According to RPBE//r2SCAN+rVV10, the reaction Si(OH)(OtBu)3 → Si(OH)(OtBu)2* + OtBu* (Si(OH)(OtBu)3 = tris(tert-butoxy)(hydroxy)silane) on bare W(110) (1.13 nm² cell) (remark: r2SCAN+rVV10 missed its lab check on barriers; crowded by its periodic images) has a ΔETS (vs. separated reactants) of 1.62 eV.
According to ωB97M-V//r2SCAN+rVV10, the reaction O-[C3H9Si]* + AlMe3 → O-AlMe2* + [C3H9Si]Me (AlMe3 = trimethylaluminium) at a full inhibitor layer of (dimethylamino)trimethylsilane (bound by SiMe3(NMe2) + H* → SiC3H9* + C2H7N; 2.8 per nm²) on a-SiO2 with a surface OH coverage of 4.1 per nm² (1.45 nm² cell) (remark: not checked against measurements; one patch of a glass that a learned potential made; the slab has a lower form) has a ΔETS (vs. separated reactants) of 1.08 eV, a surface reaction barrier starting from the adsorbed state of 1.70 eV, an energy change of reaction from isolated reactants to adsorbed products of -0.86 eV and a net reaction energy with reactants and products at infinite separation of -0.52 eV.
At the optB88-vdW//r2SCAN+rVV10 level, the reaction O-[C2H5]* + MoCl5 → O-MoCl4* + [C2H5]Cl at a full inhibitor layer of iodoethane (bound by EtI + H* → C2H5* + HI; 4.5 per nm²) on a-Al2O3 with a surface OH coverage of 7.2 per nm² (1.11 nm² cell) (remark: not checked against measurements; from a constrained structure, not a true saddle; one patch of a glass that a learned potential made; the slab has a lower form) shows a ΔETS (vs. separated reactants) of 1.43 eV and a surface reaction barrier starting from the adsorbed state of 2.85 eV.
At the ωB97M-V//r2SCAN+rVV10 level, the reaction O-H* + HfCl4 → O-HfCl3* + HCl at a full inhibitor layer of bis(dimethylamino)dimethylsilane (bound by SiMe2(NMe2)2 + H* → SiC4H12N* + C2H7N; 2.0 per nm²) on β-Si3N4(0001) slab carrying 6.0 OH and 6.0 NH surface groups per nm² (1.50 nm² cell) (remark: not checked against measurements; the slab has a lower form) shows a ΔETS (vs. separated reactants) of 0.39 eV, a surface reaction barrier starting from the adsorbed state of 1.36 eV, an ETS(inhibited) − ETS(uninhibited), each at its best site of 0.41 eV, an energy change of reaction from isolated reactants to adsorbed products of 0.28 eV and a net reaction energy with reactants and products at infinite separation of 0.40 eV.
According to optB88-vdW//r2SCAN+rVV10, the reaction Hf(OtBu)4 → C16H35HfO4* + H* (by C-H scission; Hf(OtBu)4 = tetrakis(tert-butoxo)hafnium) at a full inhibitor layer of acetylacetone (enol) (bound by Hacac → C5H7O2* + ½ H2; 2.5 per nm²), less one molecule per cell, on bare Ru(0001) slab (1.57 nm² cell) (remark: not checked against measurements) has a ΔETS (vs. separated reactants) of -0.29 eV, a surface reaction barrier starting from the adsorbed state of 1.24 eV, an ETS(inhibited) − ETS(uninhibited), each at its best site of 1.43 eV and an energy change of reaction from isolated reactants to adsorbed products of -0.97 eV.